DFT results

With r2SCAN molecular dynamics, we obtain for the recoil ejection of H from the surface of initially bare Mo(110), then modified (added H: 28.6 per nm²) (kick along the outward normal to the H atom, which has 1 H-Mo bond to the surface and is outermost, 0.84 nm² cell at 0 K, one trajectory after a recoil of 2.838 eV) a H restoring force (t = 2.45 fs) of 2.47 eV/Å, a H restoring force (t = 5.79 fs) of 1.45 eV/Å, a H restoring force (t = 10.91 fs) of 0.54 eV/Å, a H restoring force (t = 18.14 fs) of 0.19 eV/Å, a H restoring force (t = 28.68 fs) of 0.05 eV/Å and a H restoring force (t = 40.38 fs) of 0.02 eV/Å.
With r2SCAN molecular dynamics, we obtain for the recoil ejection of H from the surface of initially bare W(110), then modified (added H: 21.2 per nm²) (kick along the outward normal to the H atom, which has 2 H-W bonds to the surface and is outermost, 0.85 nm² cell at 0 K, one trajectory after a recoil of 2.985 eV) a H restoring force (t = 2.34 fs) of 2.06 eV/Å, a H restoring force (t = 5.26 fs) of 2.00 eV/Å, a H restoring force (t = 9.69 fs) of 0.78 eV/Å, a H restoring force (t = 16.59 fs) of 0.23 eV/Å and a H restoring force (t = 24.11 fs) of 0.08 eV/Å.
Calculations on the recoil ejection of H from the surface of hydrogen-terminated germanium (100) in the 2×1 reconstruction (one H at each end of every dimer) (kick 50° from the outward normal at a random open azimuth to the outermost H, which has 1 H-Ge bond to the surface, 1.28 nm² cell at 0 K, single trajectory after a 3.892 eV recoil) with r2SCAN molecular dynamics yield a H restoring force (t = 3.66 fs) of 2.00 eV/Å, a H restoring force (t = 10.35 fs) of 0.30 eV/Å, a H restoring force (t = 21.11 fs) of 0.04 eV/Å, a H restoring force (t = 33.11 fs) of 0.02 eV/Å and a H restoring force (t = 45.91 fs) of 0.02 eV/Å.